DFT results

gas-phase dissociation Se(vinyl)2⁻ → Se(vinyl) + C2H3⁻ by ωB97M-V//ωB97X-D3(BJ) (remark: not checked against measurements; the ion is at best metastable) → dissociation energy at 0 K 1.56 eV
the gas-phase dissociation CHBrI2⁻ → CHBrI + I⁻ by ωB97M-V//ωB97X-D3(BJ) (remark: not checked against measurements) → dissociation energy at 0 K 0.35 eV
gas-phase dissociation IrCp(C2H4)(CO)⁺ → IrCp(CO) + C2H4⁺ by ωB97M-V//ωB97X-D3(BJ) (remark: not checked against measurements; a ground state's spin is unsure) → dissociation energy at 0 K 5.66 eV
gas-phase dissociation TaCl4(NHMe)⁻ → TaCl3(NHMe)⁻ + Cl by ωB97M-V//ωB97X-D3(BJ) (remark: not checked against measurements; a ground state's spin is unsure; spin-contaminated) → dissociation energy at 0 K 4.71 eV
gas-phase dissociation MoCl2(NMe2)⁻ → MoCl2⁻ + NMe2 by ωB97M-V//ωB97X-D3(BJ) (remark: not checked against measurements) → dissociation energy at 0 K 2.36 eV
dissociation of RuCl⁻ into Ru and Cl⁻ in the gas phase by ωB97M-V//ωB97X-D3(BJ) (remark: not checked against measurements; includes a large, rough spin-orbit shift; an atom's spin-orbit lowering may be too small) → dissociation energy at 0 K 1.60 eV
gas-phase dissociation GeMe3(OCH2CF3)⁻ → GeMe2(OCH2CF3)⁻ + CH3 by ωB97M-V//ωB97X-D3(BJ) (remark: not checked against measurements; the ion is at best metastable; a dipole-bound anion wouldn't show in this basis) → dissociation energy at 0 K 0.73 eV
gas-phase dissociation HfCpF⁻ → HfCp⁻ + F by ωB97M-V//ωB97X-D3(BJ) (remark: not checked against measurements) → dissociation energy at 0 K 7.23 eV